DFT results

A Si atom (in C2H6ClSi; bonded to 2 C and Cl, and to O of the surface) of reacted SiMe2Cl2 (split into C2H6ClSi (on O) and Cl (on Hf)) on a-HfO<sub>2</sub> functionalized with OH at 6.7 groups/nm² (coverage 0.84 per nm²) was studied in r2SCAN on r2SCAN+rVV10 geometries (remark: one small patch, and a learned potential made the glass; other products may be lower), where its Bader atomic charge q(Si) in the electronic ground state equals 2.91 e, its q<sub>Bader</sub>(Si) with the core hole (hole charge included) equals 2.29 e and its number of electrons gained by the adsorbate on core-hole formation from Bader analysis, which overestimates the charge transfer equals 0.25.
Within r²SCAN, an O atom (of a hydroxyl; neighbours Ga at 1.97 Å (which has 4 O), In at 2.21 Å (6 O), In at 2.42 Å (6 O); H at 0.995 Å; 1.0 Å from the defect) at interstitial H (charge +1; as a hydroxyl; nearest metals Ga at 2.3 Å, In at 2.6 Å, In at 2.6 Å, Ga at 2.7 Å and Ga at 2.7 Å) in amorphous indium gallium oxide with an atomic In:Ga ratio of 1:2 (remark: not checked against measurements; a learned potential made the glass; without the cell's charged background, about 0.2 eV higher per unit of positive charge; with the core hole its sign may differ) is found to have an O 1s BE shift (initial state only) vs. mean O BE of the defect-free film of 0.94 eV and an initial-state oxygen 1s core-electron binding energy minus that of the same atom without the defect of 1.24 eV.